DFT results

WMoRuPt (Pmmm, #47) | PET-OMAD-S (machine-learned potential) | incompressibility 290 GPa
In₂Ga₂Se₂STe (Cm, #8) | HSE06+D3(BJ) | incompressibility 34 GPa
pyrite-type RuTe₂, at 1 GPa | r²SCAN | incompressibility 126 GPa
Mg₃CdZn₂Se₆ (P1, #1) | PBEsol | incompressibility 53 GPa
PSF₃ (Pmn2₁, #31) | rVV10 | incompressibility 9 GPa
Sr4Sn2TeSe5 (C2/m) | MACE-MPA-0 (machine-learned potential) | incompressibility 40 GPa
Pb2BO3Br (P321) | PET-OMAD-S (machine-learned potential) | incompressibility 31 GPa
Ti3N (P6322) | MACE-MPA-0 (machine-learned potential) | incompressibility 137 GPa
Eu₄Pt (P2/m, #10) | PBEsol | incompressibility 20 GPa
Cu₅ZnSe (P4/mmm, #123) | SevenNet-l3i5 (machine-learned potential) | incompressibility 99 GPa
VRu3 (Pm-3m) | MACE-MPA-0 (machine-learned potential) | incompressibility 262 GPa
LiSr₂NSe (P4/mmm, #123) | PBEsol | incompressibility 55 GPa
ZrW₂AlC₂ (P6₃/mmc, #194) | PBEsol | incompressibility 237 GPa
Hf₄Cr (I4/m, #87) | MACE-MPA-0 (machine-learned potential) | incompressibility 103 GPa
Zr₆CuP₂ (P6̄2m, #189) | PBEsol | incompressibility 137 GPa
WNbRuNi (Pmmm, #47) | PET-OMat-S (machine-learned potential) | incompressibility 241 GPa